Computed values

rocksalt BaO, stress-free, space group Fm-3m; r2SCAN+rVV10 (remark: not checked against measurements); average length of the bonds to barium 2.761 Å; shortest Ba–ligand distance 2.761 Å; Ba-site ECoN 6; greatest distance of any Ba atom from its ideal site 0.00 Å; greatest distance of any O atom from its ideal site 0.00 Å